Simulation summary

Q: What does PBEsol ΔSCF on r²SCAN geometries give for the fluorine-yttrium pair (F_O–Y_Zr) in HfZrO4 (HZO) (Pc) (polar orthorhombic phase, Hf and Zr in alternate (001) planes, charge -2, on the O site with 2 Zr at 2.04 to 2.16 Å and 1 Hf at 2.13 Å, atom: Zr with 6 O at 2.10 to 2.42 Å and 1 F at 2.32 Å, 2.3 Å from the defect) (remark: such values missed their lab check, which had only other elements; less sure, as charge may have moved towards the hole)?
A: The change in zirconium 3d binding energy from its perfect-crystal value is -1.77 eV.

Q: What does HSE06 ΔSCF on r²SCAN geometries give for Ir on Zr's site in monoclinic ZrO2 (P21/c) (charge -3, atom: Zr with 7 O at 2.09 to 2.29 Å and 1 Ir at 2.68 Å, 2.7 Å from the defect) (remark: such values missed their lab check, which had only other elements)?
A: The change in zirconium 3d binding energy from its perfect-crystal value is -1.28 eV.

Q: What does r²SCAN ΔSCF on HSE06 geometries give for a Zr atom (bonded to 1 H at 2.00 Å and 6 O at 2.06 to 2.20 Å; bonded to the added H; 1.6 Å into the orthorhombic Hf0.5Zr0.5O2 from the interface) at an O vacancy with added 2 H (charge +2; at the interface) in a stack of orthorhombic Hf0.5Zr0.5O2(100) on amorphous SiO2 (remark: atoms' shifts narrowly missed their lab check; one small model of the interface; the alloy is an ordered stand-in)?
A: The ΔBE Zr 3d vs. the mean reference line in pristine orthorhombic Hf0.5Zr0.5O2 is 0.43 eV.